Computed values

- Cd₂MgSe₃ (space group Imm2): DFT-PBEsol lowest optical phonon at the zone centre (negative if imaginary) 40.40 cm⁻¹
- NbC (space group Fm-3m), on the lattice of HfC: DFT-PBE elastic constant C44 148.4 GPa, Poisson's ratio (Hill average) 0.168, longitudinal speed of sound in a polycrystal 7.387 km/s, transverse speed of sound in a polycrystal 4.666 km/s, elastic Debye temperature 656.4 K; vs experiment: unstrained NbC (Fm-3m): Debye temperature 761 K (calorimetric, per gram-atom of alloy, low-temperature heat capacity); unstrained NbC (fcc, Fm-3m): Poisson's ratio 0.21; unstrained NbC (rock salt, Fm-3m): C44 150 GPa (single crystal)
- Ti4TaCN4 (space group Imm2): DFT-PBEsol density of states within about 0.2 eV of the Fermi level 0.409 states/eV per atom
- PdMg2 (space group Fm-3m): DFT-PBEsol density of states within about 0.2 eV of the Fermi level 0.322 states/eV per atom, mean Fermi velocity 10.06 10⁵ m/s
- AlAg₂Co₂P (space group P3m1): SevenNet-l3i5 (machine-learned potential) bulk modulus 88 GPa
- NbRuN2 (space group P-6): DFT (LDA) (remark: doubtful: it includes the strain energy of another functional's geometry) formation energy -0.87 eV per atom
- AlCd₃ (space group P4/mmm): DFT-PBE (remark: doubtful) mean Fermi velocity 10.14 10⁵ m/s
- ordered Sn₀.₂₅Si₀.₇₅C (space group P4̄3m), +0.5% biaxial strain parallel to (111): GW (G0W0 from PBE) calculated smallest direct gap 2.429 eV